Au_4/β-Si3N4(10-10) with surface NH2 and NH densities of 4.5 and 4.5 nm⁻², respectively (minimum-energy configuration found, non-reacted with the surface) was studied in HSE06+D3(BJ)//r2SCAN+rVV10 (remark: the same calculation in r2SCAN+rVV10 missed its lab check; may include a change of the surface itself), where its binding energy per atom relative to isolated adatoms (positive = bound) equals 1.36 eV, its average binding energy per atom of the supported cluster, free-atom reference (positive = bound) equals 2.52 eV and its fragmentation energy, N → 2 + 2 atoms, both fragments adsorbed equals 0.27 eV.